First-principles data

Compound	Symmetry	measured	Functional	G [GPa]	Elastic modulus [GPa]
WTc3	P42/mmc	-	r2SCAN meta-GGA	97	264
ZnTeO3	Pbca	-	r²SCAN+rVV10	29	75
Ga$_{2}$SnSe$_{3}$	P3m1, no. 156	-	r²SCAN+rVV10	15	38
Si$_{2}$P$_{2}$S	Imm2, no. 44	-	r2SCAN meta-GGA	37	89
BeCN$_{2}$	Cmc2$_{1}$, no. 36	-	r2SCAN meta-GGA	100	256
Ac4Si3	I-43d	-	r2SCAN meta-GGA	26	66
Ca$_{2}$Cu$_{3}$Zn$_{8}$Al$_{6}$	Cmcm, no. 63	-	r2SCAN meta-GGA	64	154
CdV$_{2}$O$_{6}$	Cmce, no. 64	-	r²SCAN+D4	30.1	72.1
Nb8V2Re4O7	P4/mmm	-	r2SCAN meta-GGA	150	379
bixbyite Ga$_{2}$O$_{3}$	-	Ga2O3 (β, C2/m): shear modulus = 88 GPa (Voigt average from measured single-crystal stiffnesses), Young's modulus = 228 GPa (Voigt average from measured single-crystal stiffnesses)	r2SCAN meta-GGA	95	249
Be$_{2}$AlSi$_{3}$O$_{5}$N$_{3}$	Pm, no. 6	-	r2SCAN meta-GGA	100	256
Be$_{2}$Ga$_{2}$O$_{5}$	Ima2, no. 46	-	r2SCAN meta-GGA	88	230
CdGeTe$_{2}$	Pnma, no. 62	-	r²SCAN+rVV10	13	33
NaCr3Te3	P63/m	-	r2SCAN meta-GGA	13	33
Rb$_{2}$CuScCl$_{6}$	Fm$\bar{3}$m, no. 225	-	r²SCAN+U+rVV10	14	38
Li$_{2}$La$_{2}$Pr$_{4}$Ga	I4/mmm, no. 139	-	r2SCAN meta-GGA	15	38
LiAlSiS$_{4}$	Pc, no. 7	-	r²SCAN+rVV10	18	47
Be7SiN6	C222	-	r2SCAN meta-GGA	218	499
Sr$_{3}$CaCo$_{4}$N$_{4}$	Pmmm, no. 47	-	r2SCAN meta-GGA	53	133
BeHfSiO5	P1	-	r2SCAN meta-GGA	42	106
V$_{2}$SiO$_{4}$	Fd$\bar{3}$m, no. 227	-	r²SCAN+U	109	278
Hf$_{2}$Ta$_{6}$MoSn$_{3}$	Cccm, no. 66	-	r2SCAN meta-GGA	42	116
MgGaGeAs$_{3}$	Cc, no. 9	-	r²SCAN+rVV10	33	84
HgIn$_{4}$Te$_{3}$	P2/c, no. 13	-	r²SCAN+rVV10	12	34
delta-NiIn	Pm-3m	-	r2SCAN meta-GGA	46	124
ZnBe$_{3}$Te$_{4}$	P$\bar{4}$3m, no. 215	-	r2SCAN meta-GGA	37	90
Cu$_{6}$TiWTe$_{8}$	F$\bar{4}$3m, no. 216	-	r2SCAN meta-GGA	22	55
delafossite CuAlO$_{2}$	R$\bar{3}$m, no. 166	-	r2SCAN meta-GGA	89	230
MgZnGe$_{2}$As$_{4}$	P222$_{1}$, no. 17	-	r²SCAN+rVV10	35	89
LiCrO$_{2}$	Pnma, no. 62	-	r²SCAN+rVV10	112	276
TlAgS	Pbca, no. 61	-	r2SCAN meta-GGA	10	27
Mg$_{3}$AlHfTi$_{3}$N$_{8}$	R$\bar{3}$m, no. 166	-	r2SCAN meta-GGA	172	414